TiH(CH₃)Cl₂ + H₂ → TiH₂(CH₃)Cl + HCl (gas-phase protonolysis) by collision-limit rate theory on PBE0-D3(BJ)//ωB97X-D3(BJ) (remark: the same calculation in ωB97M-V missed its lab check on rates; no saddle was found, and the real rate may be far lower) → upper bound on log10(k_∞/cm³ molecule⁻¹ s⁻¹) at 100 °C -35.2, upper bound on log10(k_∞/cm³ molecule⁻¹ s⁻¹) at 200 °C -29.4, upper bound on log10(k_∞/cm³ molecule⁻¹ s⁻¹) at 300 °C -25.6, upper bound on log10(k_∞/cm³ molecule⁻¹ s⁻¹) at 400 °C -23.0